tetragonal Cu2InGaTe4 (I-42m), +1.5% biaxial strain in the (001) plane
functional: DFT-PBEsol
remark: without LO-TO splitting
highest zone-center phonon: 208 cm⁻¹